First-principles data

* InHf3Zr2N4 in Cm, monoclinic: GGA-PBEsol N(E) within ~0.4 eV of EF 0.491 states/eV per atom, mixing energy relative to InHf5N4 and InZr5N4 in the C2/m structure -6.990 meV atom⁻¹
* ZrNiGe2 in P4/nmm, neutral Zr vacancy, 32-atom cell: HSE12s N(E) within ~0.4 eV of EF 0.461 states/eV per atom
* Sc3VRu4 in P4/mmm, tetragonal, zirconium replacing scandium (14-fold site), substituted fraction x = 1/12: GGA-PBEsol (remark: doubtful) N(E) within ~0.4 eV of EF 0.592 states/eV per atom
* Ba2Sr2Pd in P4/mmm, tetragonal, neutral strontium monovacancy (10-fold site), 30 atoms/cell: GGA-PBEsol N(E) within ~0.4 eV of EF 0.934 states/eV per atom